Calculated properties

With PBEsol + Landauer transport, we obtain for S at the Σ9 (114)[1-10] symmetric tilt grain boundary in bcc Mo (interstitial, 2.37 solute atoms per nm²) (remark: the same calculation in r2SCAN missed its lab check on pure metals' clean boundaries; may not be converged) a solute-induced increase in specific grain boundary resistance of 0.135 fΩ m², a resistance-area product of 0.974 fΩ m², a mean electron reflectivity of 55.2 % and a Landauer conductance per unit cross-sectional area of 0.5670 ×10¹⁵ S/m².
With r2SCAN, we obtain for an O atom (bonded to 1 In, 1 Ga and 1 Zn; to 2 In and 1 Ga without the defect; 2.87 Å from the defect) at an O vacancy holding one H (charge -1; as H on metal; the missing O was bonded to 2 In and 1 Zn; nearest metals Zn at 1.8 Å, In at 2.3 Å, In at 2.3 Å, Ga at 3.2 Å and Ga at 3.7 Å) in low-density a-InGaZnO4 model with ρ = 4.75 g·cm⁻³ (remark: not checked against measurements; a learned potential made the glass; metals trap two of the electrons, and in HSE06 such forms are almost never as stable as charge +1; without the cell's charged background, about 0.2 eV higher per unit of positive charge; with the core hole its sign may differ) an initial-state contribution to the O 1s binding energy shift from the average over O atoms in the defect-free film of -0.07 eV and an initial-state oxygen 1s core-electron binding energy minus that of the same atom without the defect of -0.01 eV.